Calculated properties

formula, space group, system, theory, ¹⁴N Fermi contact hyperfine constant [MHz], b(¹⁴N) in A∥ = a + 2b [MHz], CQ(¹⁴N) [MHz], N↑ − N↓ in the atom's Voronoi cell [electrons]
wurtzite gallium nitride, "P63mc, hexagonal", "Fe at an interstitial site, charge +3, spin 5/2, about C3v symmetry, nucleus: N with 4 Ga at 1.96 to 2.02 Å, 2.53 Å from the atom with the most spin, mean of 3 alike", DD-PBE0 on HSE06 geometries, 2.69, 1.06, -0.82, 0.078
β-silicon nitride, -, "substitutional Cr on the Si site, charge +1, spin 1/2, about Cs symmetry, nucleus: N with 3 Si at 1.72 to 1.74 Å, 3.38 Å from the atom with the most spin, mean of 2 alike", DD-PBE0 on HSE06 geometries, -0.42, -0.43, -2.17, -0.009
wurtzite aluminum nitride, -, "substitutional Ge on the N site, charge +2, spin 3/2, about C3v symmetry, nucleus: N with 4 Al at 1.84 to 1.91 Å, 3.17 Å from the atom with the most spin, mean of 6 alike", PBEsol on HSE06 geometries, 2.87, 1.28, 0.24, 0.072